According to HSE06, BaGe3Se4 [Pm] has a cell parameter a of 4.565 angstrom, a lattice constant b of 4.020 angstrom and a lattice parameter c of 11.61 angstrom.

At the r2SCAN level, As substituting for Te in trigonal ordered Cs0.5Rb0.5Te0.5Se0.5 [P3m1] (1 in 9) shows a cell parameter a of 5.749 angstrom, a lattice parameter c of 6.472 angstrom, an average distance from the dopant site to its nearest neighbor of 2.391 angstrom and a volume change per atom of -0.574 %.